Simulation summary

With r²SCAN shifted to the HSE06 gap, we obtain for the potassium ruthenium oxide K₂RuO₃ [P6₃/m, hexagonal] an onset of direct absorption at 1 per μm of 3.40 eV, a calculated onset above band gap of 0.01 eV, an onset of direct absorption at 10 per μm of 4.98 eV, a direct absorption at 589 nm of 0.00 per μm and an efficiency of an ideal solar cell 0.5 μm thick by direct absorption of 0.6 %. Calculations on K₂ZrBr₄Cl₂ [C2/m, monoclinic] with r²SCAN+rVV10 shifted to the HSE06 gap yield an onset of direct absorption at 1 per μm of 4.06 eV, a calculated onset above band gap of 0.19 eV, an onset of direct absorption at 10 per μm of 4.17 eV, a direct absorption at 589 nm of 0.00 per μm and an efficiency of an ideal solar cell 0.5 μm thick by direct absorption of 0.0 %. Calculations on C₁₂H₁₂CuN₁₀O₆ [P1̄, triclinic] with r²SCAN+rVV10 shifted to the HSE06 gap yield an onset of direct absorption at 1 per μm of 4.40 eV, a calculated onset above band gap of 0.54 eV, an onset of direct absorption at 10 per μm of 4.44 eV, a direct absorption at 589 nm of 0.00 per μm and an efficiency of an ideal solar cell 0.5 μm thick by direct absorption of 0.0 %. With r²SCAN+rVV10 shifted to the HSE06 gap, we obtain for C₅H₇AgO₂ [P2₁/c, monoclinic] an onset of direct absorption at 1 per μm of 3.98 eV, a calculated onset above band gap of 0.07 eV, an onset of direct absorption at 10 per μm of 4.06 eV, a direct absorption at 589 nm of 0.00 per μm and an efficiency of an ideal solar cell 0.5 μm thick by direct absorption of 0.0 %. With r²SCAN+U+rVV10 shifted to the HSE06 gap, we obtain for Mn(N₂H₅)₂(SO₄)₂ [P1̄, triclinic] an onset of direct absorption at 1 per μm of 6.68 eV, a calculated onset above band gap of 0.94 eV, an onset of direct absorption at 10 per μm of 7.74 eV, a direct absorption at 589 nm of 0.00 per μm and an efficiency of an ideal solar cell 0.5 μm thick by direct absorption of 0.0 %. With r²SCAN+rVV10 shifted to the HSE06 gap, we obtain for C₁₀H₁₀O₆ [C2/c, monoclinic] an onset of direct absorption at 1 per μm of 3.03 eV, a calculated onset above band gap of 0.01 eV, an onset of direct absorption at 10 per μm of 3.26 eV, a direct absorption at 589 nm of 0.00 per μm and an efficiency of an ideal solar cell 0.5 μm thick by direct absorption of 4.1 %. With r²SCAN+U+rVV10 shifted to the HSE06 gap, we obtain for the cesium manganese indium bromide CsMnIn₂Br₅ [I4/mcm, tetragonal] an onset of direct absorption at 1 per μm of 3.17 eV, a calculated onset above band gap of 0.05 eV, an onset of direct absorption at 10 per μm of 3.77 eV, a direct absorption at 589 nm of 0.00 per μm and an efficiency of an ideal solar cell 0.5 μm thick by direct absorption of 2.9 %. Calculations on TeOF₂ [P2₁, monoclinic] with r²SCAN+rVV10 shifted to the HSE06 gap yield an onset of direct absorption at 1 per μm of 5.70 eV, a calculated onset above band gap of 0.01 eV, an onset of direct absorption at 10 per μm of 6.09 eV, a direct absorption at 589 nm of 0.00 per μm and an efficiency of an ideal solar cell 0.5 μm thick by direct absorption of 0.0 %. Calculations on C15H14F2O3S [P-1] with r²SCAN+rVV10 shifted to the HSE06 gap yield an onset of direct absorption at 1 per μm of 4.92 eV, a calculated onset above band gap of 0.01 eV, an onset of direct absorption at 10 per μm of 5.10 eV, a direct absorption at 589 nm of 0.00 per μm and an efficiency of an ideal solar cell 0.5 μm thick by direct absorption of 0.0 %. With r²SCAN+rVV10 shifted to the HSE06 gap, we obtain for the rubidium lithium platinum chloride RbLiPtCl₆ [P312, trigonal] an onset of direct absorption at 1 per μm of 3.55 eV, a calculated onset above band gap of 0.03 eV, an onset of direct absorption at 10 per μm of 3.66 eV, a direct absorption at 589 nm of 0.00 per μm and an efficiency of an ideal solar cell 0.5 μm thick by direct absorption of 1.1 %. Calculations on Cs4KI5 [I4/mmm] with r²SCAN+rVV10 shifted to the HSE06 gap yield an onset of direct absorption at 1 per μm of 4.91 eV, a calculated onset above band gap of 0.02 eV, an onset of direct absorption at 10 per μm of 5.38 eV, a direct absorption at 589 nm of 0.00 per μm and an efficiency of an ideal solar cell 0.5 μm thick by direct absorption of 0.0 %. With r²SCAN+rVV10 shifted to the HSE06 gap, we obtain for the cesium rubidium hydride CsRb₃H₄ [I4/mmm, tetragonal] an onset of direct absorption at 1 per μm of 3.53 eV, a calculated onset above band gap of 0.11 eV, an onset of direct absorption at 10 per μm of 3.99 eV, a direct absorption at 589 nm of 0.00 per μm and an efficiency of an ideal solar cell 0.5 μm thick by direct absorption of 1.2 %. With r²SCAN+rVV10 shifted to the HSE06 gap, we obtain for RaHCl [P4/nmm, tetragonal] an onset of direct absorption at 1 per μm of 5.19 eV, a calculated onset above band gap of 0.57 eV, an onset of direct absorption at 10 per μm of 5.84 eV, a direct absorption at 589 nm of 0.00 per μm and an efficiency of an ideal solar cell 0.5 μm thick by direct absorption of 0.0 %. Calculations on the strontium palladium fluoride Sr₂PdF₆ [Cmce, orthorhombic] with r²SCAN shifted to the HSE06 gap yield an onset of direct absorption at 1 per μm of 4.37 eV, a calculated onset above band gap of 0.43 eV, an onset of direct absorption at 10 per μm of 7.08 eV, a direct absorption at 589 nm of 0.00 per μm and an efficiency of an ideal solar cell 0.5 μm thick by direct absorption of 0.0 %. Calculations on C₁₄H₁₅NO₃S [P2₁, monoclinic] with r²SCAN+rVV10 shifted to the HSE06 gap yield an onset of direct absorption at 1 per μm of 4.05 eV, a calculated onset above band gap of 0.10 eV, an onset of direct absorption at 10 per μm of 4.17 eV, a direct absorption at 589 nm of 0.00 per μm and an efficiency of an ideal solar cell 0.5 μm thick by direct absorption of 0.0 %. Calculations on K₂CaZr(C₂O₄)₄·8H₂O [I4̄, tetragonal] with r²SCAN+rVV10 shifted to the HSE06 gap yield an onset of direct absorption at 1 per μm of 5.45 eV, a calculated onset above band gap of 0.54 eV, an onset of direct absorption at 10 per μm of 6.16 eV, a direct absorption at 589 nm of 0.00 per μm and an efficiency of an ideal solar cell 0.5 μm thick by direct absorption of 0.0 %. Calculations on Tl3Ga9O2S13 [P-6] with r²SCAN shifted to the HSE06 gap yield an onset of direct absorption at 1 per μm of 3.24 eV, a calculated onset above band gap of 0.24 eV, an onset of direct absorption at 10 per μm of 3.99 eV, a direct absorption at 589 nm of 0.00 per μm and an efficiency of an ideal solar cell 0.5 μm thick by direct absorption of 2.8 %. Calculations on the lead oxide PbO [Aem2, orthorhombic] with r²SCAN+rVV10 shifted to the HSE06 gap yield an onset of direct absorption at 1 per μm of 2.81 eV, a calculated onset above band gap of 0.24 eV, an onset of direct absorption at 10 per μm of 3.14 eV, a direct absorption at 589 nm of 0.00 per μm and an efficiency of an ideal solar cell 0.5 μm thick by direct absorption of 6.2 %. Calculations on NaAlMo2O8 [C2/c] with r²SCAN shifted to the HSE06 gap yield an onset of direct absorption at 1 per μm of 5.53 eV, a calculated onset above band gap of 0.21 eV, an onset of direct absorption at 10 per μm of 5.64 eV, a direct absorption at 589 nm of 0.00 per μm and an efficiency of an ideal solar cell 0.5 μm thick by direct absorption of 0.0 %. Calculations on NaSr₃Be₃(BO₃)₃F₄ [R3m, rhombohedral] with r²SCAN shifted to the HSE06 gap yield an onset of direct absorption at 1 per μm of 7.81 eV, a calculated onset above band gap of 1.04 eV, an onset of direct absorption at 10 per μm of 8.68 eV, a direct absorption at 589 nm of 0.00 per μm and an efficiency of an ideal solar cell 0.5 μm thick by direct absorption of 0.0 %. With r²SCAN+U+rVV10 shifted to the HSE06 gap, we obtain for the cesium thallium manganese chloride CsTlMnCl₄ [P2₁/m, monoclinic] an onset of direct absorption at 1 per μm of 4.71 eV, a calculated onset above band gap of 0.13 eV, an onset of direct absorption at 10 per μm of 5.35 eV, a direct absorption at 589 nm of 0.00 per μm and an efficiency of an ideal solar cell 0.5 μm thick by direct absorption of 0.0 %. With r²SCAN+rVV10 shifted to the HSE06 gap, we obtain for PbMg3Br8 [R-3m] an onset of direct absorption at 1 per μm of 4.64 eV, a calculated onset above band gap of 0.41 eV, an onset of direct absorption at 10 per μm of 4.84 eV, a direct absorption at 589 nm of 0.00 per μm and an efficiency of an ideal solar cell 0.5 μm thick by direct absorption of 0.0 %. With r²SCAN shifted to the HSE06 gap, we obtain for the sodium zinc oxide Na₂ZnO₂ [P2₁/c, monoclinic] an onset of direct absorption at 1 per μm of 3.15 eV, a calculated onset above band gap of 0.03 eV, an onset of direct absorption at 10 per μm of 3.75 eV, a direct absorption at 589 nm of 0.00 per μm and an efficiency of an ideal solar cell 0.5 μm thick by direct absorption of 3.1 %. With r²SCAN+rVV10 shifted to the HSE06 gap, we obtain for C₂₀H₁₄Cl₂ [P2₁/c, monoclinic] an onset of direct absorption at 1 per μm of 3.22 eV, a calculated onset above band gap of 0.08 eV, an onset of direct absorption at 10 per μm of 3.39 eV, a direct absorption at 589 nm of 0.00 per μm and an efficiency of an ideal solar cell 0.5 μm thick by direct absorption of 2.6 %. With r²SCAN+rVV10 shifted to the HSE06 gap, we obtain for C₉H₄N₂O₄Pb [P2₁/c, monoclinic] an onset of direct absorption at 1 per μm of 4.05 eV, a calculated onset above band gap of 0.00 eV, an onset of direct absorption at 10 per μm of 4.38 eV, a direct absorption at 589 nm of 0.00 per μm and an efficiency of an ideal solar cell 0.5 μm thick by direct absorption of 0.0 %. Calculations on Ba4MgRe2O12 [R3m] with r²SCAN shifted to the HSE06 gap yield an onset of direct absorption at 1 per μm of 3.58 eV, a calculated onset above band gap of 0.16 eV, an onset of direct absorption at 10 per μm of 3.89 eV, a direct absorption at 589 nm of 0.00 per μm and an efficiency of an ideal solar cell 0.5 μm thick by direct absorption of 0.9 %. With r²SCAN+rVV10 shifted to the HSE06 gap, we obtain for C₁₇H₁₂Mn₂O₅ [Pmn2₁, orthorhombic] an onset of direct absorption at 1 per μm of 3.29 eV, a calculated onset above band gap of 0.09 eV, an onset of direct absorption at 10 per μm of 3.40 eV, a direct absorption at 589 nm of 0.00 per μm and an efficiency of an ideal solar cell 0.5 μm thick by direct absorption of 2.4 %. With r²SCAN+rVV10 shifted to the HSE06 gap, we obtain for Rb3CaPb2Br9 [P-3m1] an onset of direct absorption at 1 per μm of 3.73 eV, a calculated onset above band gap of 0.10 eV, an onset of direct absorption at 10 per μm of 3.98 eV, a direct absorption at 589 nm of 0.00 per μm and an efficiency of an ideal solar cell 0.5 μm thick by direct absorption of 0.5 %. Calculations on Sb₂S₆O₂₁ [P1̄, triclinic] with r²SCAN+rVV10 shifted to the HSE06 gap yield an onset of direct absorption at 1 per μm of 6.06 eV, a calculated onset above band gap of 0.08 eV, an onset of direct absorption at 10 per μm of 6.15 eV, a direct absorption at 589 nm of 0.00 per μm and an efficiency of an ideal solar cell 0.5 μm thick by direct absorption of 0.0 %. Calculations on Bi₂(SeO₃)₂(SeO₄) [C2/c, monoclinic] with r²SCAN shifted to the HSE06 gap yield an onset of direct absorption at 1 per μm of 5.12 eV, a calculated onset above band gap of 0.13 eV, an onset of direct absorption at 10 per μm of 5.48 eV, a direct absorption at 589 nm of 0.00 per μm and an efficiency of an ideal solar cell 0.5 μm thick by direct absorption of 0.0 %. With r²SCAN shifted to the HSE06 gap, we obtain for the lithium thallium niobium oxide Li₆TlNbO₆ [R3̄m, rhombohedral] an onset of direct absorption at 1 per μm of 4.73 eV, a calculated onset above band gap of 0.15 eV, an onset of direct absorption at 10 per μm of 4.92 eV, a direct absorption at 589 nm of 0.00 per μm and an efficiency of an ideal solar cell 0.5 μm thick by direct absorption of 0.0 %. Calculations on the thallium strontium thorium chloride Tl₂SrThCl₈ [Pmmm, orthorhombic] with r²SCAN+rVV10 shifted to the HSE06 gap yield an onset of direct absorption at 1 per μm of 4.48 eV, a calculated onset above band gap of 0.19 eV, an onset of direct absorption at 10 per μm of 5.12 eV, a direct absorption at 589 nm of 0.00 per μm and an efficiency of an ideal solar cell 0.5 μm thick by direct absorption of 0.0 %.